Relaxed structures from a DFT study of the aqueous equilibrium [Hf(C6H4O2)(OH)4]²⁻ + C6H6O2 ⇌ [Hf(C6H4O2)2(OH)2]²⁻ + 2 H2O; ligand, in any protonation state: catecholate

They can include metastable forms and fragments. Learned potentials proposed many of the starting structures.

A dissolved species (12 C, 10 H, 1 Hf and 6 O atoms, charge -2, singlet), relaxed in B3LYP-D4 in a continuum of water:
29
pbc="F F F"
Hf -0.869 1.155 1.026
O -1.361 -0.687 0.021
C -1.792 -0.593 -1.245
C -2.118 -1.683 -2.059
C -2.561 -1.471 -3.377
C -2.68 -0.173 -3.88
C -2.356 0.931 -3.071
C -1.915 0.732 -1.76
O -1.588 1.72 -0.907
H -2.022 -2.696 -1.657
H -2.813 -2.329 -4.006
H -3.025 -0.01 -4.905
H -2.446 1.952 -3.454
O 1.14 1.001 0.256
C 2.02 0.307 0.992
C 3.348 0.062 0.625
C 4.188 -0.682 1.473
C 3.703 -1.179 2.685
C 2.37 -0.939 3.066
C 1.527 -0.2 2.23
O 0.242 0.086 2.506
H 3.719 0.455 -0.326
H 5.224 -0.869 1.178
H 4.357 -1.758 3.344
H 1.98 -1.323 4.013
O -2.5 1.026 2.275
O -0.677 3.16 1.444
H -2.791 0.201 2.685
H -0.305 3.804 0.827

A dissolved species (12 C, 12 H, 1 Hf and 7 O atoms, charge -2, singlet), relaxed in B3LYP-D4 in a continuum of water:
32
pbc="F F F"
Hf -1.926 0.05 -1.789
O -1.681 -1.183 -0.062
C -0.965 -0.998 1.051
C 0.227 -1.705 1.288
C 0.988 -1.494 2.443
C 0.562 -0.564 3.395
C -0.625 0.15 3.181
C -1.387 -0.055 2.027
O -2.543 0.656 1.87
H 0.555 -2.422 0.529
H 1.914 -2.055 2.593
H 1.146 -0.386 4.302
H -0.974 0.885 3.912
O 0.028 -0.606 -2.43
C 1.07 -0.088 -1.76
C 2.384 -0.559 -1.849
C 3.4 0.031 -1.076
C 3.105 1.094 -0.219
C 1.789 1.582 -0.126
C 0.769 1.002 -0.887
O -0.516 1.377 -0.845
H 2.604 -1.398 -2.516
H 4.423 -0.349 -1.148
H 3.894 1.549 0.385
H 1.544 2.407 0.55
O -2.808 -1.49 -2.814
O -3.48 0.853 -0.613
O -2.289 1.395 -3.317
H -2.877 0.66 0.923
H -2.472 -2.39 -2.909
H -3.827 1.729 -0.83
H -2.029 2.324 -3.262

A dissolved species (12 C, 14 H, 1 Hf and 8 O atoms, charge -2, singlet), relaxed in B3LYP-D4 in a continuum of water:
35
pbc="F F F"
Hf 0.901 1.167 -2.052
O 2.757 1.881 1.123
C 1.985 0.913 1.695
C 1.863 0.894 3.088
C 1.102 -0.089 3.732
C 0.456 -1.069 2.971
C 0.574 -1.057 1.577
C 1.33 -0.076 0.909
O 1.443 -0.069 -0.419
H 2.379 1.668 3.664
H 1.018 -0.085 4.821
H -0.142 -1.844 3.458
H 0.074 -1.815 0.97
O -2.243 0.972 0.076
C -2.252 -0.34 -0.288
C -2.979 -1.248 0.488
C -3.026 -2.608 0.156
C -2.336 -3.066 -0.969
C -1.613 -2.163 -1.758
C -1.56 -0.793 -1.446
O -0.88 0.067 -2.212
H -3.501 -0.871 1.372
H -3.597 -3.3 0.78
H -2.358 -4.125 -1.239
H -1.073 -2.505 -2.644
O 0.377 2.504 -3.548
O 2.671 2.194 -1.508
O 1.871 -0.08 -3.402
O -0.198 2.382 -0.66
H 2.795 0.055 -3.651
H -0.11 3.31 -3.332
H 2.744 3.13 -1.74
H 2.696 1.914 0.12
H 0.267 2.667 0.14
H -1.436 1.485 -0.271

A dissolved species (12 C, 10 H, 1 Hf and 6 O atoms, charge -2, singlet), relaxed in B3LYP-D4 in a continuum of water:
29
pbc="F F F"
Hf 1.704 -0.328 0.401
O -0.018 0.325 1.521
C -0.814 -0.631 2.023
C -2.005 -0.394 2.716
C -2.767 -1.473 3.199
C -2.34 -2.786 2.988
C -1.143 -3.038 2.293
C -0.377 -1.973 1.81
O 0.781 -2.109 1.139
H -2.333 0.638 2.875
H -3.698 -1.278 3.739
H -2.934 -3.625 3.362
H -0.799 -4.062 2.122
O 1.886 1.594 -0.515
C 1.162 1.822 -1.626
C 1.136 3.036 -2.318
C 0.35 3.169 -3.478
C -0.408 2.09 -3.939
C -0.391 0.864 -3.25
C 0.389 0.719 -2.097
O 0.476 -0.404 -1.37
H 1.734 3.874 -1.948
H 0.335 4.121 -4.015
H -1.019 2.193 -4.841
H -0.98 0.013 -3.604
O 3.164 -1.524 -0.419
O 3.018 0.323 1.845
H 2.972 -2.316 -0.937
H 2.921 1.158 2.321

A dissolved species (12 C, 10 H, 1 Hf and 6 O atoms, charge -2, singlet), relaxed in B3LYP-D4 in a continuum of water:
29
pbc="F F F"
Hf -0.341 -1.4 1.014
O 0.82 -2.326 -0.521
C 0.575 -1.958 -1.792
C 1.275 -2.437 -2.903
C 0.935 -1.992 -4.194
C -0.101 -1.071 -4.369
C -0.812 -0.583 -3.258
C -0.483 -1.018 -1.969
O -1.097 -0.615 -0.847
H 2.085 -3.157 -2.754
H 1.487 -2.37 -5.059
H -0.365 -0.725 -5.372
H -1.624 0.139 -3.385
O -1.37 0.134 2.09
C -0.74 1.312 2.245
C -1.292 2.429 2.877
C -0.545 3.615 2.991
C 0.752 3.681 2.474
C 1.318 2.563 1.835
C 0.584 1.378 1.715
O 1.029 0.26 1.124
H -2.308 2.366 3.279
H -0.984 4.486 3.487
H 1.332 4.604 2.562
H 2.332 2.606 1.427
O 0.731 -2.498 2.388
O -1.988 -2.596 1.308
H 1.696 -2.529 2.41
H -2.9 -2.297 1.197

A dissolved species (12 C, 12 H, 1 Hf and 7 O atoms, charge -2, singlet), relaxed in B3LYP-D4 in a continuum of water:
32
pbc="F F F"
Hf -1.218 -2.197 -0.761
O -0.641 -0.478 -1.891
C 0.29 0.451 -1.658
C -0.051 1.751 -1.243
C 0.926 2.719 -0.985
C 2.278 2.4 -1.14
C 2.641 1.112 -1.553
C 1.669 0.139 -1.81
O 2.073 -1.098 -2.224
H -1.112 1.983 -1.117
H 0.626 3.718 -0.658
H 3.052 3.145 -0.939
H 3.693 0.84 -1.676
O 0.226 -1.53 0.692
C -0.144 -0.498 1.464
C 0.726 0.233 2.278
C 0.243 1.32 3.029
C -1.108 1.67 2.97
C -1.994 0.94 2.156
C -1.525 -0.138 1.398
O -2.283 -0.873 0.57
H 1.783 -0.044 2.309
H 0.932 1.891 3.658
H -1.483 2.516 3.553
H -3.051 1.212 2.097
O 0.331 -3.078 -1.885
O -1.588 -3.96 0.251
O -2.89 -2.422 -1.925
H 1.364 -1.801 -2.118
H 0.731 -3.901 -1.572
H -1.003 -4.301 0.939
H -3.492 -1.723 -2.211

A dissolved species (12 C, 14 H, 1 Hf and 8 O atoms, charge -2, singlet), relaxed in B3LYP-D4 in a continuum of water:
35
pbc="F F F"
Hf -0.995 -1.586 -1.803
O 0.934 -1.674 1.469
C 1.853 -0.928 0.796
C 2.768 -0.17 1.534
C 3.736 0.616 0.897
C 3.791 0.643 -0.5
C 2.886 -0.122 -1.245
C 1.911 -0.924 -0.625
O 1.061 -1.663 -1.347
H 2.699 -0.194 2.625
H 4.437 1.205 1.493
H 4.537 1.255 -1.014
H 2.919 -0.115 -2.338
O -3.408 0.262 0.317
C -2.354 0.991 0.786
C -2.514 1.687 1.989
C -1.479 2.473 2.512
C -0.269 2.566 1.819
C -0.101 1.873 0.615
C -1.123 1.071 0.074
O -0.956 0.412 -1.071
H -3.471 1.604 2.512
H -1.625 3.007 3.454
H 0.55 3.175 2.212
H 0.842 1.933 0.066
O -0.943 -3.501 -2.587
O -0.85 -0.833 -3.728
O -1.242 -2.283 0.196
O -3.113 -1.399 -1.736
H -2.013 -1.99 0.7
H -0.969 -4.292 -2.032
H -3.201 -0.289 -0.497
H -0.902 0.109 -3.934
H 0.118 -1.912 0.914
H -3.514 -1.007 -2.524

A dissolved species (12 C, 10 H, 1 Hf and 6 O atoms, charge -2, singlet), relaxed in B3LYP-D4 in a continuum of water:
29
pbc="F F F"
Hf 0.946 1.167 -0.895
O 1.335 -0.325 0.623
C 1.278 0.08 1.898
C 1.448 -0.752 3.01
C 1.368 -0.219 4.309
C 1.118 1.143 4.498
C 0.945 1.991 3.389
C 1.023 1.471 2.094
O 0.874 2.197 0.97
H 1.644 -1.817 2.853
H 1.502 -0.877 5.172
H 1.056 1.556 5.509
H 0.749 3.058 3.524
O 0.702 -0.381 -2.352
C -0.514 -0.945 -2.455
C -0.825 -2.009 -3.307
C -2.133 -2.525 -3.339
C -3.125 -1.979 -2.52
C -2.823 -0.908 -1.659
C -1.526 -0.386 -1.618
O -1.135 0.629 -0.834
H -0.041 -2.429 -3.943
H -2.369 -3.358 -4.007
H -4.141 -2.381 -2.545
H -3.593 -0.474 -1.015
O 0.467 2.947 -1.833
O 2.9 1.289 -1.498
H -0.417 3.325 -1.733
H 3.287 0.914 -2.298

A dissolved species with 12 outer waters (12 C, 34 H, 1 Hf and 18 O atoms, charge -2, singlet), relaxed in B3LYP-D4 in a continuum of water:
65
pbc="F F F"
Hf 0.295 -0.229 0.022
O -1.429 0.104 1.229
C -2.098 -0.965 1.691
C -3.312 -0.908 2.38
C -3.927 -2.1 2.803
C -3.331 -3.335 2.538
C -2.112 -3.4 1.841
C -1.496 -2.222 1.415
O -0.332 -2.173 0.73
H -3.768 0.065 2.585
H -4.876 -2.054 3.343
H -3.813 -4.259 2.869
H -1.638 -4.361 1.622
O 0.36 1.608 -1.053
C -0.286 1.686 -2.233
C -0.294 2.811 -3.061
C -1.009 2.777 -4.272
C -1.71 1.627 -4.646
C -1.715 0.496 -3.812
C -1.01 0.524 -2.607
O -0.992 -0.482 -1.71
H 0.257 3.705 -2.759
H -1.013 3.657 -4.919
H -2.264 1.605 -5.588
H -2.272 -0.403 -4.086
O 1.851 -1.26 -0.886
O 1.459 0.702 1.44
H 1.588 -1.994 -1.462
H 1.13 1.558 1.79
O 2.336 -0.898 3.464
H 2.095 -1.791 3.129
H 1.966 -0.29 2.773
O 3.9 1.51 0.589
H 3.011 1.197 0.905
H 3.977 1.113 -0.31
O 0.487 3.324 2.074
H 0.999 3.571 1.273
H -0.439 3.197 1.761
O 1.725 -3.336 2.164
H 0.979 -2.971 1.631
H 2.514 -3.188 1.593
O -0.655 -3.245 -1.85
H -0.843 -2.311 -2.085
H -0.488 -3.149 -0.888
O 3.847 -2.561 0.495
H 3.173 -2.047 -0.014
H 4.278 -1.894 1.076
O 4.844 -0.591 2.244
H 4.65 0.191 1.68
H 4.025 -0.694 2.785
O -2.154 2.686 1.401
H -2.56 2.803 0.514
H -1.943 1.718 1.416
O -3.353 2.564 -1.164
H -3.498 1.589 -1.137
H -2.622 2.679 -1.793
O -3.674 -0.235 -1.059
H -2.725 -0.453 -1.22
H -3.826 -0.501 -0.138
O 2.034 3.596 -0.285
H 2.812 3.078 0.004
H 1.422 2.9 -0.639
O 3.811 0.282 -1.916
H 3.086 -0.322 -1.602
H 4.568 -0.3 -2.08

A dissolved species with 12 outer waters (12 C, 34 H, 1 Hf and 18 O atoms, charge -2, singlet), relaxed in B3LYP-D4 in a continuum of water:
65
pbc="F F F"
Hf 0.567 0.194 0.146
O -1.022 0.859 1.495
C -1.948 -0.085 1.785
C -3.182 0.178 2.381
C -4.07 -0.881 2.64
C -3.721 -2.192 2.306
C -2.478 -2.465 1.709
C -1.589 -1.418 1.451
O -0.381 -1.572 0.878
H -3.446 1.207 2.636
H -5.038 -0.672 3.104
H -4.415 -3.012 2.505
H -2.194 -3.486 1.443
O 0.784 2.049 -0.875
C -0.076 2.322 -1.881
C -0.066 3.502 -2.628
C -1.017 3.689 -3.646
C -1.97 2.701 -3.91
C -1.986 1.511 -3.162
C -1.043 1.316 -2.15
O -0.963 0.221 -1.376
H 0.684 4.267 -2.412
H -1.008 4.612 -4.231
H -2.709 2.85 -4.702
H -2.728 0.733 -3.36
O 1.78 -1.054 -0.961
O 2.048 0.766 1.443
H 1.35 -1.778 -1.463
H 2.044 1.593 1.976
O 3.294 -2.718 0.644
H 3.241 -2.278 1.523
H 2.832 -2.082 0.044
O 0.702 4.245 0.754
H -0.261 4.118 0.9
H 0.901 3.493 0.143
O -1.98 3.323 0.847
H -1.665 2.411 1.077
H -2.129 3.289 -0.11
O 3.787 0.074 -2.324
H 4.356 -0.642 -2.644
H 3.025 -0.384 -1.871
O 0.776 -4.001 0.579
H 1.717 -3.726 0.655
H 0.289 -3.155 0.755
O 1.906 3.128 2.969
H 1.129 2.754 3.444
H 1.5 3.619 2.213
O -2.098 -2.112 -1.967
H -1.739 -1.206 -1.755
H -2.525 -2.402 -1.146
O 0.396 -3.317 -2.094
H 0.526 -3.695 -1.191
H -0.516 -2.936 -2.071
O -0.402 1.925 3.932
H -0.229 1.161 4.502
H -0.607 1.537 3.044
O 2.953 -1.235 2.999
H 2.589 -0.475 2.467
H 2.195 -1.574 3.498
O 4.551 0.99 0.254
H 4.388 0.701 -0.669
H 3.668 0.9 0.685
O 0.655 -5.213 -4.056
H 0.538 -4.547 -3.333
H 0.031 -5.921 -3.839

A dissolved species with 12 outer waters (12 C, 36 H, 1 Hf and 19 O atoms, charge -2, singlet), relaxed in B3LYP-D4 in a continuum of water:
68
pbc="F F F"
Hf -0.493 -0.098 -0.337
O -0.184 -1.449 1.296
C 0.468 -1.266 2.458
C 1.711 -1.874 2.697
C 2.399 -1.679 3.899
C 1.846 -0.862 4.89
C 0.607 -0.248 4.67
C -0.085 -0.44 3.47
O -1.299 0.168 3.309
H 2.137 -2.496 1.905
H 3.367 -2.16 4.054
H 2.373 -0.698 5.833
H 0.159 0.395 5.432
O 1.497 -0.649 -1.074
C 2.538 -0.149 -0.37
C 3.864 -0.558 -0.531
C 4.871 0.009 0.269
C 4.551 0.98 1.221
C 3.22 1.399 1.386
C 2.213 0.84 0.596
O 0.91 1.155 0.695
H 4.102 -1.322 -1.274
H 5.907 -0.318 0.144
H 5.335 1.416 1.846
H 2.956 2.15 2.136
O -1.274 -1.635 -1.485
O -2.065 0.517 0.858
O -0.925 1.372 -1.733
H -1.597 0.238 2.34
H -0.927 -2.534 -1.383
H -2.605 1.309 0.669
H -0.952 2.304 -1.433
O -4.024 -1.503 -1.718
H -3.051 -1.615 -1.585
H -4.163 -1.727 -2.665
O -4.111 -1.817 -4.513
H -3.133 -1.641 -4.497
H -4.201 -2.708 -4.883
O 1.67 -3.397 -1.415
H 1.629 -2.418 -1.315
H 1.034 -3.724 -0.742
O -3.678 2.775 0.044
H -2.881 3.314 -0.157
H -3.813 2.254 -0.782
O 0.212 3.543 1.664
H -0.348 3.362 2.453
H 0.509 2.644 1.358
O 2.093 -0.501 -3.708
H 1.926 -1.375 -4.092
H 1.862 -0.602 -2.747
O -0.135 1.085 -4.305
H 0.71 0.594 -4.189
H -0.426 1.257 -3.37
O -1.46 -1.38 -4.211
H -1.373 -1.479 -3.229
H -1.072 -0.492 -4.386
O -3.63 1.229 -2.287
H -2.648 1.25 -2.172
H -3.867 0.302 -2.056
O -1.31 2.859 3.909
H -2.232 3.15 3.838
H -1.343 1.884 3.758
O -1.236 3.966 -0.559
H -1.081 4.852 -0.916
H -0.702 3.906 0.281
O -0.241 -4.036 0.564
H 0.13 -4.54 1.303
H -0.242 -3.089 0.872

A dissolved species with 12 outer waters (12 C, 36 H, 1 Hf and 19 O atoms, charge -2, singlet), relaxed in B3LYP-D4 in a continuum of water:
68
pbc="F F F"
Hf -0.273 0.187 -0.793
O -0.101 -1.129 0.89
C 0.519 -0.954 2.068
C 1.726 -1.607 2.364
C 2.375 -1.413 3.588
C 1.818 -0.557 4.542
C 0.612 0.098 4.267
C -0.039 -0.092 3.045
O -1.223 0.557 2.821
H 2.151 -2.265 1.602
H 3.317 -1.929 3.79
H 2.316 -0.395 5.501
H 0.16 0.771 5.001
O 1.736 -0.422 -1.319
C 2.734 0.112 -0.587
C 4.066 -0.306 -0.649
C 5.027 0.289 0.188
C 4.656 1.3 1.078
C 3.32 1.732 1.143
C 2.359 1.144 0.317
O 1.053 1.468 0.321
H 4.344 -1.103 -1.344
H 6.066 -0.046 0.139
H 5.403 1.759 1.73
H 3.016 2.514 1.843
O -1.001 -1.288 -2.043
O -1.958 0.799 0.314
O -0.591 1.651 -2.203
H -1.487 0.587 1.847
H -0.925 -2.242 -1.825
H -2.45 1.604 0.061
H -0.626 2.587 -1.921
O -3.498 2.98 -0.759
H -4.398 3.268 -0.545
H -3.556 2.495 -1.624
O -3.188 1.578 -3.059
H -2.221 1.569 -2.831
H -3.474 0.651 -2.884
O -0.739 -4 -1.293
H -1.177 -3.782 -0.439
H 0.215 -3.775 -1.178
O 1.91 -3.162 -1.386
H 1.963 -3.327 -2.355
H 1.845 -2.176 -1.326
O -3.884 -1.073 0.352
H -4.593 -0.781 0.944
H -3.186 -0.357 0.388
O -1.215 3.244 3.439
H -1.256 2.271 3.276
H -2.134 3.544 3.37
O -3.684 -1.1 -2.451
H -3.977 -1.105 -1.515
H -2.7 -1.202 -2.364
O 0.332 3.893 1.187
H 0.63 2.985 0.91
H -0.234 3.732 1.974
O -1.975 -3.049 1.041
H -1.264 -2.356 1.037
H -2.774 -2.522 0.824
O 1.861 -3.433 -4.177
H 1.218 -2.696 -4.339
H 1.384 -4.239 -4.425
O 0.161 -1.309 -4.463
H -0.541 -1.424 -5.12
H -0.309 -1.267 -3.582
O -1.068 4.318 -1.147
H -0.597 4.219 -0.284
H -1.973 3.981 -0.972
